| Formula | Symmetry | Theory | Result |
|---|---|---|---|
| Ca2Pd4GaGe3 | P-4m2 | DFT-r2SCAN | elastic stiffness constant C11 134 GPa; elastic stiffness constant C12 61.6 GPa; elastic stiffness constant C13 97.3 GPa; elastic stiffness constant C33 136 GPa; elastic stiffness constant C44 33.6 GPa; elastic stiffness constant C66 20.8 GPa |
| B4 Mn5 Sc2 | Fmmm, No. 69 | DFT-r2SCAN | elastic stiffness constant C11 283 GPa; elastic stiffness constant C12 68.5 GPa; elastic stiffness constant C13 97.8 GPa; elastic stiffness constant C22 248 GPa; elastic stiffness constant C23 160 GPa; elastic stiffness constant C33 329 GPa |
| C14H12CuN8S2 | C2/c, No. 15 | r²SCAN+rVV10 | elastic stiffness constant C11 19.1 GPa; elastic stiffness constant C12 14.4 GPa; elastic stiffness constant C13 12.3 GPa; elastic stiffness constant C22 36.3 GPa; elastic stiffness constant C23 14.1 GPa; elastic stiffness constant C33 22.8 GPa |
| YMg3In2 | C2/m | DFT-r2SCAN | elastic stiffness constant C44 29.6 GPa; elastic stiffness constant C55 22.0 GPa; elastic stiffness constant C66 37.2 GPa; elastic stiffness constant C15 1.3 GPa; elastic stiffness constant C25 2.3 GPa; elastic stiffness constant C35 8.6 GPa |
| Al3 Ba4 Ga2 | C2/m, No. 12 | DFT-r2SCAN | elastic stiffness constant C44 14.2 GPa; elastic stiffness constant C55 17.1 GPa; elastic stiffness constant C66 20.7 GPa; elastic stiffness constant C15 -1.6 GPa; elastic stiffness constant C25 -1.9 GPa; elastic stiffness constant C35 4.6 GPa |
| Ca1 In2 N2 | R-3m, No. 166 | DFT-r2SCAN | elastic stiffness constant C11 227 GPa; elastic stiffness constant C12 71.3 GPa; elastic stiffness constant C13 42.5 GPa; elastic stiffness constant C33 181 GPa; elastic stiffness constant C44 13.4 GPa; elastic stiffness constant C14 20.4 GPa |
| In1 S6 Y3 | Pnnm, No. 58 | DFT-r2SCAN | elastic stiffness constant C11 125 GPa; elastic stiffness constant C12 69.3 GPa; elastic stiffness constant C13 48.7 GPa; elastic stiffness constant C22 148 GPa; elastic stiffness constant C23 51.1 GPa; elastic stiffness constant C33 157 GPa |
| C24H26N4O6S2 | P-1 | r²SCAN+rVV10 | elastic stiffness constant C44 7.6 GPa; elastic stiffness constant C55 3.8 GPa; elastic stiffness constant C66 12.6 GPa; elastic stiffness constant C14 -3.7 GPa; elastic stiffness constant C15 -3.2 GPa; elastic stiffness constant C16 1.9 GPa |
| C22H24CoN4O8 | P-1, No. 2 | r²SCAN+rVV10 | elastic stiffness constant C45 -5.3 GPa; elastic stiffness constant C46 -3.7 GPa; elastic stiffness constant C56 0.5 GPa |
| Ba2 Cu2 O11 Tb2 Ti2 | P4/mmm, No. 123 | DFT-r2SCAN | elastic stiffness constant C11 322 GPa; elastic stiffness constant C12 125 GPa; elastic stiffness constant C13 79.9 GPa; elastic stiffness constant C33 178 GPa; elastic stiffness constant C44 67.5 GPa; elastic stiffness constant C66 115 GPa |
| C8H15AlN4O8P2 | P-1 | r²SCAN+rVV10 | elastic stiffness constant C45 -0.8 GPa; elastic stiffness constant C46 2.9 GPa; elastic stiffness constant C56 -3.4 GPa |
| As2 Cu2 O4 Te2 Y1 | C2/m, No. 12 | DFT-r2SCAN | elastic stiffness constant C11 87.7 GPa; elastic stiffness constant C12 34.0 GPa; elastic stiffness constant C13 21.0 GPa; elastic stiffness constant C22 105 GPa; elastic stiffness constant C23 36.0 GPa; elastic stiffness constant C33 81.1 GPa |
| K1 Na3 O5 W1 | C2/m, No. 12 | DFT-r2SCAN | elastic stiffness constant C46 -1.5 GPa |
| C13H11ClO3 | P21, No. 4 | r²SCAN+rVV10 | elastic stiffness constant C44 12.6 GPa; elastic stiffness constant C55 9.6 GPa; elastic stiffness constant C66 4.8 GPa; elastic stiffness constant C15 3.7 GPa; elastic stiffness constant C25 -2.0 GPa; elastic stiffness constant C35 1.8 GPa |
| Cu1 Ge1 P1 S1 | R3m, No. 160 | DFT-r2SCAN | elastic stiffness constant C11 150 GPa; elastic stiffness constant C12 55.9 GPa; elastic stiffness constant C13 46.3 GPa; elastic stiffness constant C33 182 GPa; elastic stiffness constant C44 43.8 GPa; elastic stiffness constant C14 -14.0 GPa |
| In2 Mg1 P2 | P63/mmc, No. 194 | DFT-r2SCAN | elastic stiffness constant C11 117 GPa; elastic stiffness constant C12 38.4 GPa; elastic stiffness constant C13 31.6 GPa; elastic stiffness constant C33 133 GPa; elastic stiffness constant C44 26.7 GPa |